Calculated properties

Calculations on ZnIrRh3 (C2/m, No. 12) with DFT (r2SCAN) yield a magnetisation μ0M of 0.020 T and a DOS spin polarization at EF of -4 %. With DFT (r2SCAN), we obtain for ZnAg4Mg2Ba (R-3m, No. 166) a real part of the dielectric constant at a wavelength of 633 nm of -17 and an ε″(633 nm) of 13. Calculations on C12H8Br2CuN4Se2 (P-1, No. 2) with r2SCAN+rVV10 yield a C–H nearest-neighbor distance of 1.08 Å, a C–N nearest-neighbor distance of 1.33 Å, a N–Se nearest-neighbor distance of 1.77 Å, a Cu–N nearest-neighbor distance of 1.97 Å and a Cu–Br nearest-neighbor distance of 2.42 Å. Calculations on Mn3Ca3N5 (P-1, No. 2) with DFT (r2SCAN) yield a stiffness matrix element C11 of 165 GPa, a stiffness matrix element C12 of 86.5 GPa, a stiffness matrix element C13 of 54.3 GPa, a stiffness matrix element C22 of 174 GPa, a stiffness matrix element C23 of 72.4 GPa and a stiffness matrix element C33 of 174 GPa. Calculations on SnIn2Pt2IrY3 (Amm2, No. 38) with DFT (r2SCAN) yield an Ir–Sn nearest-neighbor distance of 2.71 Å, an Ir–In nearest-neighbor distance of 2.78 Å, a Pt–Sn nearest-neighbor distance of 2.86 Å and an Y–Pt nearest-neighbor distance of 3.00 Å. Calculations on Co4YB4 (P42/n, No. 86) with DFT (r2SCAN) yield an Y-site Vzz of 12.7 ×10²¹ V/m², a η of the EFG at Y of 0.03, a Co-site Vzz of 2.06 ×10²¹ V/m², a η of the EFG at Co of 0.81, a magnitude of e²qQ/h at the Co site of 20.9 MHz and a highest NQR transition frequency for Co of 4.17 MHz. Calculations on BiZnAu5 (P4/mmm, No. 123) with DFT (r2SCAN) yield a calculated band gap of 0.00 eV. With DFT (r2SCAN), we obtain for AlZrPd2 (P4/mmm, No. 123) a magnitude of e²qQ/h at the Zr site of 28.3 MHz, a highest NQR transition frequency for Zr of 8.48 MHz, an Al-site Vzz of 0.05 ×10²¹ V/m², a η of the EFG at Al of 0.00, a magnitude of e²qQ/h at the Al site of 0.181 MHz and a highest NQR transition frequency for Al of 0.054 MHz. Calculations on CrV2Ge6 (C222, No. 21) with DFT (r2SCAN) yield an occupation n_4p per Ge atom of 2.7 and a centroid of the occupied Ge 4p PDOS (EF = 0) of -4.53 eV. Calculations on In5Se5Cl (P21/m) with r2SCAN+rVV10 yield a mean energy of the filled chlorine 3p states measured from the valence band edge of -3.44 eV. Calculations on CuYS2 (P212121, No. 19) with DFT (r2SCAN) yield an energy spacing of the two uppermost valence bands of 0.00 eV. Calculations on CrB-type ZrAl (Cmcm) with DFT (r2SCAN) yield an unscreened Drude plasma frequency ħω_p of 4.47 eV, a minimum principal-axis bare plasma energy ħω_p,min of 3.31 eV, a lowest plasmon energy ħω_pl of 16.22 eV, a solar absorptance αs (opaque) of 48 %, a visible transmittance T_vis at a film thickness of 10 nm of 30 % and a spectral width of the hyperbolic regime of 0.00 eV. With DFT (r2SCAN), we obtain for Sc2ZrRu3Si3 (Amm2) an enthalpy of formation of -0.98 eV/atom. With DFT (r2SCAN), we obtain for ZnAg2Pd2 (I4/mmm, No. 139) an unscreened Drude plasma frequency ħω_p of 6.96 eV, a quasi-static Q_LSPR (−ε1/ε2) at 633 nm of 0.48, a solar absorptance αs (opaque) of 31 %, a visible transmittance T_vis at a film thickness of 10 nm of 32 %, a spectral width of the hyperbolic regime of 0.00 eV and a mean interband ε″ (800–2500 nm) of 18. With DFT (r2SCAN), we obtain for Na2(O2)Cl (C2/m) a VB effective density of states at 300 K of 1.9e+20 cm⁻³, an energy separation to the next valence band of the same spin of 2.72 eV and an energy spacing ΔE between the α- and β-spin valence-band tops of 0.54 eV. With DFT (r2SCAN), we obtain for Sn4In3MgSr2 (P-4m2, No. 115) an average Bader charge of Sr of 1.44 e, an average Bader charge of Mg of 1.38 e, an average Bader charge of In of -0.12 e and an average Bader charge of Sn of -0.97 e. With DFT (r2SCAN), we obtain for Pt6PdB3 (P1, No. 1) a Pt–B nearest-neighbor distance of 2.08 Å and a Pd–B nearest-neighbor distance of 2.12 Å. With DFT (r2SCAN), we obtain for ScYP (I4/mmm, No. 139) an atomic volume of 21.0 A^3/atom. Calculations on Pt2Rh3Ti4 (C2/m, No. 12) with DFT (r2SCAN) yield a stiffness matrix element C44 of 84.4 GPa, a stiffness matrix element C55 of 57.2 GPa, a stiffness matrix element C66 of 87.9 GPa, a stiffness matrix element C15 of 17.3 GPa, a stiffness matrix element C25 of -13.1 GPa and a stiffness matrix element C35 of -23.0 GPa. With r2SCAN+U, we obtain for TiCrLaBaO6 (F-43m, No. 216) a magnitude of e²qQ/h at the La site of 0.077 MHz, a highest NQR transition frequency for La of 0.016 MHz, a Cr-site Vzz of 0.054 ×10²¹ V/m², a η of the EFG at Cr of 0.00, a magnitude of e²qQ/h at the Cr site of 0.195 MHz and a highest NQR transition frequency for Cr of 0.098 MHz. With r2SCAN shifted to the HSE06 gap, we obtain for Ca2Ge(PO4)2·2H2O (P-1, No. 2) a refractive index in the long-wavelength limit of 1.75, a high-frequency relative permittivity of 3.05, a n(589 nm) of 1.77, a birefringence Δn at long wavelengths of 0.035, a Δn(589 nm) of 0.037 and an Abbe's number of 42. Calculations on Ag3LaF6 (P21/c, No. 14) with DFT (r2SCAN) yield an occupation n_2p per F atom of 5.6 and a mean energy of the filled fluorine 2p states measured from the valence band edge of -3.29 eV. Calculations on Ga2ZnMgSr (I-4m2, No. 119) with DFT (r2SCAN) yield an incompressibility of 51 GPa. Calculations on PaRb2O4 (I4/mmm, No. 139) with DFT (r2SCAN) yield an occupation n_2p per O atom of 4.7 and a centroid of the occupied O 2p PDOS (EF = 0) of -1.82 eV.